Simulation summary

crystal, space group, theory, bulk modulus K [GPa]
RbKAg2Se2, "P-3m1, No. 164", optPBE-vdW, 28